| Crystal | Symmetry | System | Theory | Remark | G_bal/G_bal,clean along the same crystal direction |
|---|---|---|---|---|---|
| Co | No. 194 | isolated 0.79 nm thick (0001) slab, 4 atomic layers, with 9.6 O atoms/nm² adsorbed in an ordered layer on the top face, 300 K, current along [1-100] | r2SCAN on rescaled PBEsol geometries | not checked against measurements; for the clean film: a lower magnetic state may have been missed | 0.822 |